When the second transition state in the aqueous cleavage of the Sn-O bond of Sn(OH)2F-OSn(OH)3 (a cluster model of SnO2) by HCl (3 further explicit waters, etchant at 1 mol/L, its parts already together, a path on which the metal first binds the new group; at this point: Sn-O breaks) is calculated with B3LYP-D4/C-PCM, the Sn-O distance (bond to the leaving group) is 3.166 Å and the magnitude of the imaginary frequency is 73 cm-1. When TS1 for Sn–O cleavage by H3PO4 in the SnO2 cluster model Sn(OH)3-OSn(OH)3 in aqueous solution (no further explicit waters, etchant at 1 mol/L, a path on which the metal first binds the new group; at this point: Sn-O forms and H transfer) is calculated with B3LYP-D4/C-PCM, the Sn-O distance (bond to the leaving group) is 1.975 Å, the magnitude of the imaginary frequency is 313 cm-1, the Sn-O distance (forming bond) is 2.334 Å and the angle between the forming bond and the bond to the leaving group is 87 degrees.